First-principles data

RbSb (P2₁/c) by r2SCAN with spin–orbit coupling -> r2SCAN band gap with spin-orbit coupling 0.88 eV [experimental value: RbSb (phase not stated): band gap 0.88 eV]
Be₂Sn₂AsP₃ (C2) by r2SCAN with spin–orbit coupling -> r2SCAN band gap with spin-orbit coupling 1.04 eV